Computed values

When the water-solvated [WO2(C6H5O3)(OH)(H2O)] complex (distorted octahedral, singlet, ligand bound by 1 carbonyl O and 1 phenolic O; ligand, in any protonation state: maltolate) is calculated with ωB97M-V/SMD//B3LYP-D4 with no outer waters, the Wiberg bond order from W to the ligand's phenolic O is 0.58, the Wiberg bond order from W to the ligand's carbonyl O is 0.31, the lowest W–oxo Wiberg bond index is 1.64, the W–O(oxo) Wiberg bond order (max.) is 1.66, the WBO(W–OH) is 0.80 and the tungsten–water Wiberg bond order (WBO) is 0.18.